{"formula": "1T-chromium diselenide", "xc": "r²SCAN", "crystallographic density D_x [g/cm³]": 5.57, "decomposition energy (negative if stable) [meV per atom]": 53, "E_coh [eV/atom]": 3.49, "density of states at the Fermi level [per eV per atom]": 0.51}
{"formula": "Ca5Rh2", "sg": "#15", "xc": "r²SCAN", "crystallographic density D_x [g/cm³]": 3.43, "decomposition energy (negative if stable) [meV per atom]": -17, "E_coh [eV/atom]": 3.38, "density of states at the Fermi level [per eV per atom]": 0.49}
{"formula": "CaAg2Bi2", "sg": "#63", "xc": "r²SCAN", "crystallographic density D_x [g/cm³]": 8.77, "decomposition energy (negative if stable) [meV per atom]": 60, "E_coh [eV/atom]": 2.81, "density of states at the Fermi level [per eV per atom]": 0.46}
{"formula": "GdNi7O12", "sg": "Im-3", "xc": "r2SCAN+U", "crystallographic density D_x [g/cm³]": 6.75, "decomposition energy (negative if stable) [meV per atom]": 64, "density of states at the Fermi level [per eV per atom]": 0.16}